Simulation summary

| Compound | Symmetry | System | Functional | Surface formation energy [J/m²] |
|---|---|---|---|---|
| Ti2CoIn | C2/m | (110) surface, 9.0 Å film | DFT-r2SCAN | 1.74 |
| Rh1 Ru1 Si2 Sr1 | I$\bar{4}$m2 | (100) slab, 4.2 Å thick film | DFT-PBEsol | 1.83 |